DFT results

Si(111) whose top-layer Si atoms each carry one H, etch step (*Si)SiCl3 + Cl(g) → *Si• + SiCl4(g) (Cl• breaking the last Si-Si back bond), 1.15 nm² supercell / r2SCAN+rVV10 (remark: the saddle covers only part of the step; the saddle may be that of another motion) / silicon-chlorine distance in the transition-state geometry, for the bond that forms: 4.03 Å / Si-Si distance at the transition state, a bond that the reaction breaks: 2.34 Å / lower bound on ν‡, the imaginary frequency at the saddle point: 17 cm-1